Simulation summary

r2SCAN+rVV10 run on a 5-atom Cu cluster on α-cristobalite SiO2(101) with 4.9 F per nm², lowest flat-lying form finished: minimum Cu–Cu distance within the cluster = 2.30 angstrom, shortest distance to a surface F atom = 2.49 angstrom, Bader charge transfer from the cluster to the support (positive when the cluster loses electrons) = 0.14 e, net spin magnetisation of the cluster by Hirshfeld partitioning = 1.0 μB, cluster–support adhesion energy, E_adh (gas-phase cluster fixed in the adsorbed geometry as reference, positive for binding) = 0.69 eV
r2SCAN+rVV10 run on 6-atom Cu nanocluster on the Si(100)-(2×1) surface whose dimer atoms are each terminated by one H, most favorable lying-down configuration (remark: the flat form isn't level) finished: minimum Cu–Cu distance within the cluster = 2.26 angstrom, shortest distance to a surface H atom = 1.62 angstrom, Bader charge transfer from the cluster to the support (positive when the cluster loses electrons) = -0.25 e, net spin magnetisation of the cluster by Hirshfeld partitioning = 0.0 μB, cluster–support adhesion energy, E_adh (gas-phase cluster fixed in the adsorbed geometry as reference, positive for binding) = 6.43 eV
r2SCAN+rVV10 run on 6-atom Cu cluster on TiN(111) terminated by a complete F layer at the positions of the next N layer, most favorable lying-down configuration (remark: an idealized termination) finished: minimum Cu–Cu distance within the cluster = 2.30 angstrom, shortest distance to a surface F atom = 2.68 angstrom, Bader charge transfer from the cluster to the support (positive when the cluster loses electrons) = 0.20 e, net spin magnetisation of the cluster by Hirshfeld partitioning = 0.0 μB, cluster–support adhesion energy, E_adh (gas-phase cluster fixed in the adsorbed geometry as reference, positive for binding) = 0.83 eV